Computed values

Within r2SCAN, Pd15Sn4Bi (P4/mmm) is found to have a resistivity–mean free path product along the worst axis of 64.2 ×10⁻¹⁶ Ω m².